At the level of a mean-field microkinetic model on rev-vdW-DF2 (worse than guessing on published processes), thermal ALD of Cu on Cu(111) using Cu(acac)2 and SiH<sub>4</sub> (doses: 10 Pa for 2 s then 100 Pa for 10 s, with 5 s purges, acac: acetylacetonate) (remark: this model missed its lab check; the precursor already loosens a ligand as it lands; the model has no sink for the precursor's carbon, so any that stays limits growth; no growth of Cu, with solid SiO2 favoured; that may be false, as this functional puts deposition too far uphill) shows a net Cu growth per cycle (100 °C) of 0.0078 atoms/nm², a net Cu growth per cycle (200 °C) of 0.00 atoms/nm², a net Cu growth per cycle (300 °C) of 0.00 atoms/nm² and a net Cu growth per cycle (400 °C) of 0.00 atoms/nm².